DFT results

Ag4Li2Te3 (space group P-3m1, no. 164)
functional: r²SCAN+D4
formation energy: -0.42 eV per atom

Pd3CuO4 (space group Cmmm, no. 65)
functional: r²SCAN+rVV10
calculated Eg: 0.00 eV

IrMo2B2 (space group Pnnm, no. 58)
functional: r2SCAN
shear modulus: 156 GPa
Young's modulus: 404 GPa

B2AsP (space group Pmn21, no. 31)
functional: PBEsol, with the gap widened to HSE06's
ε∞ (scissor-corrected to the HSE06 gap): 8.6
static dielectric constant with the band gap corrected to the HSE06 value: 8.8